Calculated properties

- Cd4ZnSTeSe3 in C2: DFT-r2SCAN shortest distance from Cd to its first shell of neighbours 2.558 Å, longest distance from Cd to its first shell of neighbours 2.795 Å
- Cd₂Cu₂Cs₂Se₃S in Cm: DFT-HSE06 shortest distance from Cd to its first shell of neighbours 2.589 Å, longest distance from Cd to its first shell of neighbours 2.702 Å